Calculated properties

According to DFT-LDA, YScZnIn (P4̄3m, #215) (remark: doubtful: it includes the strain energy of another functional's geometry) has a total-energy difference E − E(ordered F4̄3m) of -10.22 meV per atom. According to hybrid DFT (HSE06), Al₅P₂AsSb₂ (R3m, #160) (R3m configuration, 43% heteroatomic pairs) has an a-axis lattice constant of 4.089 Å, a cell length c of 50.31 Å, a crystallographic density Dx of 3.523 g/cm3 and a mean nearest-neighbour distance of 2.452 Å.